Computed values

r2SCAN run on trigonal PdCo2O4 in P-3m1 finished: cell volume per atom = 10.2 Å3/atom
r2SCAN+rVV10 run on tetragonal GaZn2AgSe4 in I-42m finished: G-modulus = 23 GPa, elastic modulus (E) = 62 GPa
r2SCAN+rVV10 run on tetragonal RuSrGe in P4/nmm finished: cell volume per atom = 22.8 Å3/atom
r2SCAN run on Heusler InAg2Sc(110) slab finished: γ_surf = 1.18 J m⁻²
DD-r2SCANH with spin-orbit coupling run on orthorhombic RaS in Cmcm finished: theoretical VBM–CBM gap = 3.60 eV
HSE06 run on tetragonal WO2 in I4/m finished: theoretical smallest direct gap = 1.72 eV
r2SCAN+rVV10 run on monoclinic VAl15Te8S16 in Pc (remark: the magnetic order is undecided) finished: maximum local magnetic moment = 1.73 μ_B, saturation magnetic polarisation J_s = 0.02 T, magnetic energy difference ΔE = E_other − E_FM (lowest-energy other order) = 0.0 meV per magnetic atom
r2SCAN+U+rVV10 run on Cu15O8 in C2/m (remark: the magnetic order is undecided) finished: net spin moment = 0.04 Bohr magnetons per atom
r2SCAN run on E-type Gd2Si2O7 in Pnma (remark: the magnetic order is undecided) finished: net spin moment = 0.00 Bohr magnetons per atom
r2SCAN run on trigonal Al3Nd8N6 in P-3m1 finished: E_form = -1.25 eV per atom
r2SCAN run on orthorhombic Al2CdO4 in Pnma finished: electronic dielectric constant = 3.72, lowest zone-centre optical mode frequency = 78 cm^-1, top of the phonon spectrum at Γ with the LO–TO correction applied = 783 cm^-1
r2SCAN with independent particles and HSE06's gap, where absorption reaches 1 per μm run on tetragonal Ba4SrH4(CN2)3 in P4/mbm, gap: HSE06, wavelength: 589, thickness: 500 (remark: 0.64 eV above the gap) finished: threshold energy hν for an absorption coefficient of 1 per micron = 3.94 eV
r2SCAN run on cubic AlGe7 in P-43m finished: net spin moment = 0.00 Bohr magnetons per atom
r2SCAN run on Ca3PtO6 in R-3 finished: crystal density = 4.93 g/cm3, signed distance to the hull of all other phases (positive above) = 63 meV/atom, cohesive energy (E_coh) = 5.05 eV per atom, DOS at the Fermi level = 0.56 per eV per atom
G0W0 from r2SCAN (with r2SCAN's spin-orbit coupling added) run on tetragonal Ga2Sb4O9 in P-42_1c finished: minimum vertical band gap from one-shot GW with spin-orbit coupling = 2.84 eV, theoretical offset of the smallest direct gap above the band gap in G0W0 with SOC = 0.00 eV
PBEsol, at the ground state's structure run on orthorhombic CaSrSiO4 in Pnma finished: estimated energy of the trivalent cerium 5d state below the bottom of the conduction band = 1.09 eV